Simulation summary

Crystal, Symmetry, Theory, Remark, Result
ZrVO4, I41md, r²SCAN+U, -, crystal density 5.03 g/cm3
C16H11BrN2O3, "P-1, No. 2", r²SCAN+rVV10 shifted to the HSE06 gap, -, long-wavelength limit of the optical refractive index n∞ 1.88; electronic contribution to the dielectric constant 3.52; index of refraction n for 589 nm light 1.96; double refraction at long wavelengths 0.459; birefringence at a wavelength of 589 nm 0.564; Abbe value 11
intermetallic BaBi3, "Pm-3m, No. 221", r²SCAN+rVV10, -, calculated VBM–CBM gap 0.00 eV
intermetallic HfTi2Pd9, "P4/mmm, No. 123", r2SCAN, -, density of states at the Fermi level with spin-orbit coupling 0.29 per eV per atom
ZrNiC, P-62m, r2SCAN, "metallic, and in good metals electrons carry most of the heat", bulk modulus divided by modulus of rigidity 2.54; longitudinal acoustic velocity 6.77 km/s; shear wave velocity 3.44 km/s; mean sound speed 3.86 km/s; T_Debye 510 K; minimum lattice thermal conductivity κ_min 1.5 W/m-K
intermetallic MgAgZnGa2, "Cmcm, No. 63", r2SCAN, -, bare intraband plasma frequency ħω_p 6.73 eV; minimum unscreened plasma energy over polarizations 5.61 eV; lowest plasmon energy 12.59 eV; plasmonic FOM (−Re ε/Im ε) at 633 nm 1.1; solar absorptance αs (opaque) 19 %; VLT (10 nm film) 16 %
La6Co2Sb (lanthanum cobalt antimonide), "Immm, No. 71", r2SCAN, -, shortest La–Co bond length 2.57 Å; shortest La–Sb bond length 3.21 Å
Rb2Li2ThO4, C2/m, r2SCAN, -, average atomic basin volume of rubidium from Bader analysis 24.9 Å^3; average atomic basin volume of lithium from Bader analysis 3.0 Å^3; average atomic basin volume of thorium from Bader analysis 18.2 Å^3; average atomic basin volume of oxygen from Bader analysis 17.8 Å^3
TlCaTiBr6 (thallium calcium titanium bromide), "C2/c, No. 15", r²SCAN+U+rVV10, -, shortest Ti–Br bond length 2.59 Å; shortest Ca–Br bond length 2.86 Å; shortest Tl–Br bond length 3.24 Å
Y3Rh9Ga3Si2 (yttrium rhodium gallium silicide), "P-62m, No. 189", r2SCAN, -, DOS at the Fermi level 0.39 per eV per atom
MgCuGa2, Cmcm, r2SCAN, -, cell volume per atom 15.9 Å^3/atom
CrNi5As, P4/mmm, r2SCAN, -, absolute value of the nuclear quadrupole coupling constant of arsenic 27.0 MHz; highest As NQR frequency 13.5 MHz